Within optB88-vdW on rev-vdW-DF2 geometries, an ordered monolayer of the thiol C11H22S (R-SH → RS* + ½ H2, R = undec-10-enyl) on bare W(110) (3.54 molecules per nm², 1 per cell) (remark: this kind of calculation missed its lab check; such changes were mostly too negative; noisy by about 0.05 eV) is found to have a WF shift vs. uncoated substrate of -1.53 eV.